Computed values

Task: estimate the optB88-vdW//rev-vdW-DF2 result for the loss of one F atom from adsorbed MoF5 to the Mo(110) surface, leaving MoF4* and F*, at a boron precoverage of 23.2 atoms per nm² (lateral cell area: 1.12 nm²) (remark: the same calculation in rev-vdW-DF2 missed its lab check on clean surfaces' barriers; an adsorbed state may be short-lived; a ligand has nearly left the adsorbed molecule; the saddle has no imaginary mode on a rigid slab).
Answer: reverse activation barrier from the separately adsorbed products 1.28 eV